HSE06 run on baddeleyite-type HfO2, F_O–Zr_Hf, charge 0, spin 1/2, on the O site with 3 Hf at a mean 2.08 Å, about C1 symmetry, nucleus: Hf with 7 O at 2.05 to 2.28 Å, 3.57 Å from the atom with the most spin (remark: hardly checked against measurements for such a metal; the isotropic part lacks core polarization) finished: isotropic ¹⁷⁷Hf hyperfine coupling a = 8.69 MHz, axial ¹⁷⁷Hf hyperfine coupling b (A∥ = a + 2b) = 0.32 MHz
r2SCAN run on TiC in Fm-3m, V migration by the interstitial mechanism (remark: not checked against measurements) finished: migration barrier (in all three dimensions) = 1.07 eV, solution energy at the highest saddle (against bulk V) = 7.62 eV
RPBE run on N atom in an interstitial site at the Σ11 (113) symmetric tilt grain boundary with tilt axis [1-10] in fluorite NiSi2, 0.72 nm² per solute atom (remark: not checked against measurements; may depend strongly on the coverage; the cut leaves faces that lie above the crystal's plain ones) finished: Rice-Wang change in the work of separation per solute atom (negative if embrittling) (solute left where the cleavage finds it) = -0.48 eV
HSE06 on r2SCAN geometries run on amorphous multicomponent oxide with In, Ga and Zn cations in a mole ratio of 2:3:1, O atom (bonded to 1 In and 2 Ga; 3.38 Å from the defect) at interstitial H (charge +1; as a hydroxyl; nearest metals Zn at 2.3 Å, Zn at 2.4 Å, Ga at 2.4 Å, Ga at 2.5 Å and In at 3.0 Å) (remark: such values missed their lab check; a learned potential made the glass) finished: quadrupole coupling C_Q of ¹⁷O = 3.68 MHz
r2SCAN-D4/SMD//B3LYP-D4 run on the aqueous cleavage of the Si-H bond of SiH(SiH3)2-H (a cluster model of silicon) by F⁻, no further explicit waters, etchant at 1 mol/L, associative path (remark: this method missed its lab check; no saddle was found, so a constrained structure stands in for it; with so few waters the separated reactants lie too high, so the etchant seems too reactive) finished: Gibbs energy of the first transition state relative to the separated reactants (Si-F forms, 25 °C) = -2.4 kJ/mol
LC-ωPBE-D3(BJ)/SMD//B3LYP-D4 run on reaction of H3O⁺(aq) with the SiCN model cluster SiF3-N(CH3)SiH3 that hydrolyzes the Si–N bond, associative pathway, 3 additional explicit waters, etchant concentration 1 mol/L (remark: this method missed its lab check; ωB97M-V's Si-N barriers are far below those from measured etch rates) finished: Gibbs energy barrier at 25 °C (largest rise from the reactants or any minimum reached first) = 60.5 kJ/mol, log10 of the Eyring rate per bond in s⁻¹ (25 °C, 1 mol/L of etchant) = 2.2
r2SCAN+rVV10 run on Mo(110) surface with a 1/2 ML (2×1) oxygen overlayer in threefold sites, Cl atom (bonded to Hf, and to 2 Mo of the surface) of intact adsorbed HfCp2Cl2, areal coverage of 0.89 per square nanometer finished: bond length Cl-Hf = 2.78 Å, shortest bond length Cl-Mo (to the surface) = 2.66 Å, longest bond length Cl-Mo (to the surface) = 2.72 Å, height above the adsorbate-free surface's top heavy atom = 1.2 Å
r2SCAN on HSE06 geometries run on bixbyite In2O3 in Ia-3, Be on In's site, charge 0, spin 1/2, on the In site with 6 O at a mean 2.19 Å, about C1 symmetry (remark: a lower, rearranged state exists) finished: net spin on all the Be atoms = 0.00 electrons, net spin on all the In atoms = -0.02 electrons, net spin on all the O atoms = 1.03 electrons